Calculated properties

Calculations on niobium diphosphide (#12) with N12 yield an atomic volume of 15 Å³/atom.

With HSE, we obtain for CaMg2Ge2 (I4/mmm) a calculated E<sub>g</sub> of 0.0 eV.

With rigid-ion Morse (force field), we obtain for ordered Ba<sub>0.25</sub>Sr<sub>0.75</sub>ZrO<sub>3</sub> (#111) (+0.5% biaxial strain in the (001) plane) an atomic volume of 14 Å³/atom.

Calculations on PuIr3B2 (P6/mmm) (+0.8% biaxial strain in the (0001) plane) with MACE-MPA-0 (machine-learned potential) yield a lowest zone-centre optic mode frequency (negative when imaginary) of 69.97 cm⁻¹.

With GGA-PBEsol, we obtain for MgIr2Sn2 (P4/nmm) (remark: without LO-TO splitting) a highest optical phonon frequency at Γ of 246 cm⁻¹.

With PBEsol+D3(BJ), we obtain for BrH<sub>3</sub>Sn (#36) (remark: without LO-TO splitting) a highest optical phonon frequency at Γ of 1906 cm⁻¹.

Calculations on Na2PdNiO4 (P2/m) (spins parallel) with GGA-PBEsol yield a density of states within about 0.4 eV of the Fermi energy of 0.353 states/eV per atom, a spin polarization near the Fermi level of 27.39 % and a largest on-site spin moment of 1.382 μB.

Calculations on ordered Cd<sub>0.5</sub>Hg<sub>0.5</sub>Se (#123) (on the lattice of CdHgS2) with HSE yield a density of states within about 0.2 eV of the Fermi energy of 0.184 states/eV per atom and a mean Fermi velocity ⟨v<sub>F</sub>⟩ of 7.921 10⁵ m/s.

With r²SCAN, we obtain for CaKNb<sub>2</sub>O<sub>6</sub> (#65) a maximum first-shell Ca–neighbour separation r<sub>max</sub> of 2.940 Å.

With r²SCAN, we obtain for Ga7As4Sb3 (R3) an electron effective mass of 0.03 mₑ.

With GGA-PBEsol, we obtain for Al<sub>4</sub>CuSb<sub>4</sub>Te (#8) a mass density of 4.622 g/cm3, an avg. NN distance r<sub>NN</sub> of 2.627 Å, a cell length a of 7.512 Å, a unit cell dimension b of 4.337 Å, a unit-cell edge length c of 17.52 Å and an interaxial angle β in the conventional cell of 98.34 °.

With HLE17, we obtain for PF3 (Ama2) a photon energy at which the absorption coefficient reaches 10 μm⁻¹ of 7.061 eV, a reflectance R at λ = 589 nm of 2.386 %, a real part of the complex refractive index at 589 nm of 1.365, an extinction coefficient k at 589 nm of 0.000, a real part of the complex refractive index at 193 nm of 1.626 and an extinction coefficient k at 193 nm of 0.000.